HSE06 on r²SCAN geometries predicts that an extra Zn atom in hydrogenated amorphous silicon, with 10% H (Fermi level at mid-gap) (remark: not checked against measurements; a learned potential made the glass; no lower charge was tried) has a most stable charge state of 0.00 e. DFT-PBEsol predicts that Hf0.5Zr0.5O2, polar orthorhombic Pca21 structure, O sublattice 1.56% vacant with no charge compensation (biaxially strained (-2%) (111) film, single Hf16Zr16O63 SQS, coherent polarization reversal through the tetragonal structure) (remark: the same calculation in r2SCAN+rVV10 missed its lab check; real films switch at far lower fields) has an intrinsic coercive field from the path's steepest slope (forward) of 11.1 MV/cm and an intrinsic coercive field from the path's steepest slope (backward) of 12.2 MV/cm. PBEsol ΔSCF on r²SCAN+rVV10 geometries predicts that a C atom (in C4H10O3P; bonded to 2 H and 2 C; one of 2 alike) of reacted BuPO3H2 (split into C4H10O3P (on Mo) and H (on O)) on O-covered Mo(110) (0.50 ML, threefold sites, 2×1) (coverage 0.55 × 10¹⁴ cm⁻²) (remark: its lab check passed, but had no case like this; other products may be lower) has a core-level C 1s binding energy (from the Fermi level, calibrated to one measured line) of 285.10 eV. RPBE gives an ordered alloy with Ge on 1 of 16 Ru sites in Ru (P63/mmc) (neutral Ru15Ge cell of symmetry P-6m2, in tension along [0001], other stresses relaxed) a true tensile stress (at 1% tensile strain) of 4.25 GPa, a true tensile stress (at 2.5% tensile strain) of 10.1 GPa, a true tensile stress (at 5% tensile strain) of 18.6 GPa, a true tensile stress (at 7.5% tensile strain) of 25.3 GPa, a true tensile stress (at 10% tensile strain) of 29.3 GPa and a true tensile stress (at 11.4% tensile strain) of 29.6 GPa. RPBE on r²SCAN geometries predicts that substitutional beryllium on the aluminum site (Be_Al) in NbAl3 (I4/mmm, no. 139) (most favorable crystallographically distinct site) (remark: not checked against measurements) has a solution energy (against bulk Be and bulk Al) of 0.66 eV. HSE06 ΔSCF on r²SCAN+rVV10 geometries gives a C atom (in CH3; bonded to 3 H, and to Ga of the surface) of reacted AlMe2Cl (split into CH3AlCl (on Ga and O) and CH3 (on Ga)) on pristine β-Ga2O3(010) (coverage 0.73 × 10¹⁴ cm⁻²) (remark: its lab check passed, but had no case like this; the surface is metastable, as it has a lower form; other products may be lower) a core-level C 1s binding energy (from the vacuum level of the adsorbate-free surface, calibrated to one measured line) of 289.11 eV. r²SCAN-D4/SMD//B3LYP-D4 predicts that aqueous Sc-N scission with the HF/H3O⁺ pair as the etchant (Sc(OH)F(H2O)-NHSc(OH)2(H2O) cluster for ScN) (with 3 extra waters treated explicitly, 1 mol L⁻¹ preassembled etchant, metal first coordinates the incoming group) (remark: this method missed its lab check; includes the metal's uptake of water; the metal may hold too few waters; forms with a further bridge, which can be much lower, were left out) has a Gibbs energy of the reactant complex relative to the separated reactants (25 °C) of -161.9 kJ/mol, a Gibbs energy of the first transition state relative to the separated reactants (Sc-F forms, 25 °C) of -131.8 kJ/mol, a Gibbs energy of the intermediate relative to the separated reactants (with the bond whole and a new group other than water on the metal, 25 °C) of -191.5 kJ/mol, a Gibbs energy of the second transition state relative to the separated reactants (Sc-N breaks and H transfer, 25 °C) of -148.5 kJ/mol and a Gibbs energy of the product complex relative to the separated reactants (25 °C) of -250.5 kJ/mol. TASK predicts that near-interface Ga_Hf in an a-HfO2/a-InGa3Zn2O8 stack (a-HfO2 side, 1.5 Å from interface 2, site with 6 O nearest neighbors) (remark: one site in one model; includes a wider rearrangement of the stack; involves a charge at which the stack's own anions bond to each other; the same calculation in HSE06 missed its lab check) has an effective correlation energy U (charge 0) of 0.39 eV. rev-vdW-DF2//r²SCAN+rVV10 predicts that the etch step (*N)SiF3 + HF(g) → *NH + SiF4(g) (HF breaking the last Si-N back bond, with a neighbouring group of the surface as the proton's relay; once the site has reacted with 2 HF) on non-crystalline Si3N4 with surface concentrations [NH2] = 4.3 nm⁻² and [NH] = 4.3 nm⁻² (Si site with initial Si-F bond lengths of 1.57, 1.58 and 1.59 Å and Si-N of 1.68 Å, cleavage of the 1.68 Å bond, 1.16 nm² surface cell) (remark: r2SCAN+rVV10 missed its lab check on barriers; a higher saddle may lie on the way; its edge-sharing tetrahedra may be unusually reactive; one patch of a glass that a learned potential made; one site of one small amorphous model; the reference surface relaxed to a lower form; the surface is metastable, as it has a lower form) has an activation barrier (from the adsorbed state) of 0.53 eV, a transition-state energy (relative to the separated reactants) of -0.28 eV, a reverse barrier (from an intermediate) of 0.92 eV and an overall barrier (largest rise from any state to a later one, desorption included) of 0.53 eV. DFT-PBEsol predicts that zinc blende AlN co-doped with 4.17% Ga and 4.17% Gd on the cation sites (relaxed lattice parameters and positions (zero stress), one Al44Ga2Gd2N48 SQS, no configurational averaging) (remark: not checked against measurements) has a lattice constant a of 4.419 Å. DFT-r2SCAN predicts that vacancy-mediated migration of chromium in HfB2 (P6/mmm, no. 191) (occupying the Hf lattice site, associated with a missing Hf atom) (remark: not checked against measurements; may not be converged with the cell's size) has a solute-vacancy binding energy (positive if they attract) of 0.12 eV. DFT-HSE06 predicts that the fluorine–sulfur complex (F_O–S_O) in alpha-quartz SiO2 (total spin moment of 1 μB in the 0 charge state and 0 μB in the -1 charge state, with a metastable structure in the 0 charge state) (remark: it has rearranged away from the named sites; one charge is never the lowest (negative U)) has a transition level above valence band (0/-1) of 4.35 eV and a transition level below conduction band (0/-1) of 3.48 eV. B2GP-PLYP-D3(BJ)//ωB97X-D3(BJ) gives gaseous AlMe2(iPr-amd) (name: (N,N'-diisopropylacetamidinato)dimethylaluminium) (remark: not checked against measurements; the ion is at best metastable; a dipole-bound anion wouldn't show in this basis) an adiabatic electron affinity of -0.69 eV. LAK on r²SCAN geometries predicts that a Zn atom (bonded to 3 O and 1 H; to 4 O without the defect; 1.67 Å from the defect) at interstitial H (charge -1; as H on metal; nearest metals Zn at 1.6 Å, Zn at 1.7 Å, Zn at 2.8 Å, Zn at 3.1 Å and Zn at 3.2 Å) in amorphous oxide of Ga and Zn in the atomic ratio 1:5 (remark: such values missed their lab check; a learned potential made the glass; usually not the lowest form at this charge; includes a lasting rearrangement of the glass) has a quadrupole coupling C_Q of ⁶⁷Zn of 25.3 MHz. harmonic transition-state theory on optB88-vdW//rev-vdW-DF2 predicts that the reaction Ni(CO)* → Ni* + CO* on Ni-terminated δ-Ni2Si(100) (axes b < a < c) precovered with 15.3 Si per nm² (supercell area of 1.05 nm²) (remark: the same calculation in rev-vdW-DF2 missed its lab check on clean surfaces' barriers; the surface itself rearranges; the barrier may be far too high, as the path may not begin at the reactant's lowest pose) has a log10 of the backward rate constant in s⁻¹ (300 °C, per site at unit coverages) of 11.3. RPBE//rev-vdW-DF2 gives the reaction Pt(CH3)2(cod)* → Pt(CH2)(CH3)(cod)* + H* on Pt(111) (cod: 1,5-cyclooctadiene) (remark: it probably has a faster way to split) an energy of the transition state relative to the gas-phase reactant of 1.25 eV. HISS predicts that substitutional vanadium on the tin site in rutile SnO2 (P4_2/mnm, no. 136) (spin magnetic moments of 1 and 2 μB in charge states 0 and -1, respectively) (remark: such values missed their lab check) has an emission width at 0 K (hole capture at charge -1) of 0.62 eV. RPBE//r²SCAN+rVV10 gives the ligand transfer F* + Ga(CH3)3 → CH3* + GaF(CH3)2, which hands CH3 to a top Sn atom (originally bonded to 6 F) on (001) facet of SnF4 (1.65 nm² supercell) (remark: r2SCAN+rVV10 missed its lab check on barriers; its electronic state is in doubt) an activation barrier (from the adsorbed state) of 0.73 eV. PBEsol ΔSCF on r²SCAN+rVV10 geometries predicts that a C atom (in C10H10Hf; bonded to H, 2 C and Hf, and to W of the surface) of reacted HfCp2Me2 (split into C10H10Hf (on W) and 2 × CH3 (on W)) on bare W(110) (coverage 0.88 per nm²) (remark: not checked against measurements; other products may be lower) has a core-level C 1s binding-energy shift (relative to C bonded to H, 2 C and Hf in gaseous HfCp2Me2, after adding the adsorbate-free surface's work function) of -0.61 eV. DFT-HSE06 predicts that the niobium–hydrogen complex (Nb_Zr–H_i) in m-ZrO2 (global-minimum configuration found for each charge state) (remark: the supercell may bias an open shell's anisotropy; not checked against measurements) has a slope of the formation energy with tensile biaxial strain in the (001) plane (charge +1, Fermi level at the valence band top) of 11 meV/% and a slope of the formation energy with tensile strain under uniaxial stress along [100] (charge +1, Fermi level at the valence band top) of 25 meV/%. r²SCAN+rVV10 predicts that a Cl atom (bonded to Al, and to Al of the surface; one of 2 alike) of intact adsorbed AlMeCl2 on bare alpha-Al2O3 (0001) (coverage 0.73 × 10¹⁴ cm⁻²) has a bond length Cl-Al of 2.43 Å, a bond length Cl-Al (to the surface) of 2.26 Å and a height above the adsorbate-free surface's top heavy atom of 2.5 Å. binary-encounter-Bethe (BEB) theory on Hartree-Fock orbitals with an ωB97M-V threshold gives gaseous In(OH)(Me-amd)2 (name: bis(N,N'-dimethylacetamidinato)(hydroxo)indium) (remark: not checked against measurements) an electron energy at the peak of the ionization cross section of 80 eV. HSE06 ΔSCF on r²SCAN+rVV10 geometries predicts that a Si atom (in C8H21N2Si; bonded to H and 2 N, and to Si of the surface) of reacted SiH2(NHtBu)2 (split into C8H21N2Si (on Si) and H (on Si)) on clean (100) surface of silicon with p(2×2) ordering of buckled dimers (coverage 0.42 × 10¹⁴ cm⁻²) (remark: its lab check passed, but had no case like this; other products may be lower) has a core-level Si 2p3/2 binding energy (from the vacuum level of the adsorbate-free surface, calibrated to one measured line) of 106.25 eV and a core-level Si 2p3/2 binding-energy shift (relative to the substrate's own line) of 1.96 eV. r²SCAN+rVV10//rev-vdW-DF2 gives atomic I adsorbed on Si-terminated CoSi2(111) precovered with 0.7 iPr-dad per nm² (1.49 nm² cell, iPr-dad: 1,4-diisopropyl-1,4-diazabutadiene) (remark: the same calculation in rev-vdW-DF2 missed its lab check on clean surfaces; the clean surface's cell may differ in width) a change in adsorption energy from the clean surface (positive if weaker) of -0.09 eV.